Simulation summary

Ca₃Zr₂O₇ in the Ruddlesden-Popper structure ((001) film at +2% biaxial strain, space group Cmc21, the ideal Ruddlesden-Popper cell's axes a ≤ b) was studied in LDA (remark: not checked against measurements), where its mean polar displacement of Zr along a equals 0.052 Å, its mean polar displacement of Zr along b equals 0.052 Å, its mean polar displacement of Zr along c equals 0.000 Å and its ionic polarization from formal charges equals 16.4 μC/cm².
the gas-phase dissociative electron attachment e⁻ + ReO2(NMe2) → ReO(NMe2) + O⁻ was studied in ωB97M-V//ωB97X-D3(BJ) (remark: not checked against measurements), where its thermochemical threshold energy at 0 K equals 5.64 eV.
Within r²SCAN, an O atom (bonded to 2 In and 2 Zn; 2.94 Å from the defect) at an O vacancy (charge +2; the missing O was bonded to 2 In and 2 Zn; nearest metals In at 2.2 Å, Zn at 2.5 Å, Zn at 2.5 Å, In at 2.7 Å and In at 3.2 Å) in amorphous In-Zn oxide (In:Zn = 1:3) (remark: such values missed their lab check; a learned potential made the glass) is found to have a quadrupole coupling C_Q of ¹⁷O of -3.16 MHz and a field-gradient asymmetry η of 0.81.
Within r2SCAN+rVV10, the reaction Si-O + H2O → Si-OH + H-O of one molecule with one Si-O bond in amorphous SiO2 of ordinary density, built by bond switching (at one 1.61 Å bond picked as typical, with the attacked Si bonded to 4 O, and the leaving O to 2 Si at an angle of 166° to the bond, in the product) (remark: the glass is a bond-switching model; other bonds change too; the attacked bond doesn't fully break) is found to have a distance from the attacked Si to the leaving O of 1.94 Å, a distance from the attacked Si to the molecule's O of 1.75 Å, a distance from the molecule's O to the transferred H of 3.06 Å and a distance from the leaving O to the transferred H of 0.97 Å.
Within rev-vdW-DF2//r2SCAN+rVV10, AlMe2(OiPr) adsorbed on Ge(100)-(2×1), with one H on each dimer atom (coverage 0.78 per nm², reacted: its O on 1 Ge, its Al on 1 Ge, inserted into a surface bond, and in the surface 1 Ge-Ge bond opened) (remark: not checked against measurements; counts from the monomer, though the vapour can be largely dimers; other products may be lower) is found to have a reactive adsorption energy from the gas (negative if exothermic) of -0.58 eV.
Within HSE06, F_O in a-InGaZnO₄ (at an O site originally bonded to Zn at 1.97 Å, Ga at 2.01 Å, In at 2.11 Å, In at 2.54 Å) (remark: a learned potential made the glass; not checked against measurements; one site in one model; includes a lasting rearrangement of the glass; a lower form of another sort isn't counted) is found to have a transition level below conduction band (+1/-1) of -0.80 eV.
O on C's site in a stack of monoclinic HfO2(001) between Ti3AlC(001) electrodes (2.1 Å inside the electrode from interface 1, at a site bonded to 6 Ti, 7.5×10¹³ per cm²) was studied in r²SCAN (remark: one site in one model; only its sign was checked against measurements), where its shift of the electron barrier (positive if the effective work function rises) equals 0.03 eV.
Within r2SCAN ΔSCF on r2SCAN+rVV10 geometries, a Cl atom (bonded to Hf; one of 4 alike) of intact adsorbed HfCl4 on silicon (100) surface (2×1) whose dimers each carry one hydrogen atom and one NH₂ group, with all the groups on the same side of the row (coverage 0.85 per nm²) (remark: its lab check passed, but had no case like this) is found to have a core-level Cl 2p3/2 binding energy (from the vacuum level of the adsorbate-free surface, calibrated to one measured line) of 202.71 eV.
Within PBEsol on r2SCAN geometries, substitutional Sb on the As sublattice at an anti-phase boundary on (110) in cubic aluminium arsenide (space group No. 216) (after sliding sideways from the ideal structure, charge 0) (remark: not checked against measurements; the reference site may not be converged) is found to have a segregation energy (on the site nearest the fault plane, negative if bound) of -0.291 eV.
The reaction SiMe3(NMe2) → SiMe3* + NMe2* (dissociative adsorption) on bare GaAs(110) facet (1.35 nm² cell) was studied in HSE06-D3(BJ)//r2SCAN+rVV10 (remark: not checked against measurements), where its adsorption energy before reaction (negative if bound) equals -1.19 eV and its reaction energy (from the separated reactants to the product) equals -0.89 eV.
gaseous ZrH3(SH) (name: trihydrido(sulfanyl)zirconium) was studied in ωB97M-V without VV10//ωB97X-D3(BJ), where its dipole moment equals 0.69 D.
Within r²SCAN, Si on Zr's site next to interstitial H in monoclinic ZrO2 (space group P21/c) (charge -1, atom: O with 1 Si at 1.63 Å and 2 Zr at 2.12 to 2.22 Å, 1.6 Å from the defect) is found to have a Bader charge of O (ground state) of -1.51 e and a change in the Bader charge of O (from the perfect crystal) of -0.21 e.
Within r2SCAN + a Boltzmann size-effect model, CaNi2Si (space group P63/mmc) ((11-20) top surface, current in that plane and perpendicular to [1-100], single crystal with fully diffuse surfaces) (remark: not checked against measurements; its bulk resistivity comes from a calculation that missed its lab check) is found to have a square-wire resistivity at 295 K (5 nm wide) of 161 μΩ cm, a square-wire resistivity at 295 K (10 nm wide) of 98.2 μΩ cm and a square-wire resistivity at 295 K (20 nm wide) of 67.1 μΩ cm.
the gas-phase dissociative ionization e⁻ + Ti(NH2)(NMe2) → Ti(NMe2) + NH2⁺ + 2 e⁻ was studied in B2GP-PLYP-D3(BJ)//ωB97X-D3(BJ) (remark: not checked against measurements; a structure keeps a stray imaginary mode; a ground state's spin is unsure), where its thermochemical threshold energy at 0 K equals 15.18 eV.
An F atom (bonded to Mo, and to Ti of the surface; accepting an H bond from O; one of 3 alike) of intact adsorbed MoF6 on TiN(111) with a mixed O/OH termination (O:OH = 2:1) filling all sites of the next N layer (coverage 1.08 per nm²) was studied in PBEsol ΔSCF on r2SCAN+rVV10 geometries (remark: not checked against measurements; an idealized termination; may be in another magnetic state; a bond of the surface opens), where its core-level F 1s binding-energy shift (relative to F bonded to Mo in gaseous MoF6, after adding the adsorbate-free surface's work function) equals -4.77 eV.
Within ωB97M-V//r2SCAN+rVV10, the reaction Hf(HCOO)4* → Hf vacancy + Hf(HCOO)4(g) at a top Hf atom (originally bonded to 4 O and 3 Cl) on Cl-terminated (1̄11) surface of monoclinic HfO₂ with 9.2 Cl atoms per nm² (1.31 nm² cell) (remark: not checked against measurements; includes the strain of a crowded layer; may include a rearrangement of the surface) is found to have a desorption energy of the etch product of 4.46 eV.